Calculated properties

Task: estimate the r²SCAN+D3(BJ)-ATM result for CdSnTe$_4$Zn$_2$ (I$\bar{4}$, No. 82).
Answer: hole mass (harmonic mean over directions) 0.484 m_e

Q: What does DD-PBE0 give for K3AgAu2Cl6 (C2/m)?
A: The computed band gap is 7.3 eV.

Task: estimate the PET-OMAD-S (machine-learned potential) result for Al$_3$AsGaSb$_3$ (Amm2, No. 38) (at 2 GPa).
Answer: volume 27 Å³ per atom

Task: estimate the HSE06 result for Al$_4$N$_3$P (P$\bar{4}$3m, No. 215) (under biaxial strain of +2.25% in the (001) plane).
Answer: computed smallest direct gap 0.614 eV

Q: What does HSE06 give for LaPt$_2$Sc (Amm2, No. 38)?
A: The volume is 22 Å³ per atom.

Task: estimate the r²SCAN+SOC result for CGe$_3$HfPbSi$_2$ (Cm, No. 8).
Answer: volume 21 Å³ per atom

Task: estimate the rev-vdW-DF2 result for Pt$_7$Zn (Fm$\bar{3}$m, No. 225) (remark: doubtful).
Answer: density of states within about 0.2 eV of the Fermi level 1.070 states/eV per atom

Q: What does r²SCAN+SOC give for CSiSn$_3$ (R3m, No. 160) (remark: doubtful: it includes the strain energy of another functional's geometry)?
A: The formation energy is 0.6 eV per atom.

Task: estimate the PBEsol result for Cu$_2$NiO$_4$Sn (P2/m, No. 10).
Answer: formation energy -0.9 eV per atom

Task: estimate the MACE-MPA-0 (machine-learned potential) result for AlPt (Pmma, No. 51) (at the lattice parameters of CoPt).
Answer: highest zone-centre vibration of the computed cell 373.6 cm⁻¹

Q: What does PBEsol give for GaGeK (P6$_3$/mmc, No. 194)?
A: The bulk modulus is 33 GPa.

Q: What does LAK give for CuNV$_3$ (Pm$\bar{3}$m, No. 221)?
A: The density of states within about 0.2 eV of the Fermi level is 0.976 states/eV per atom.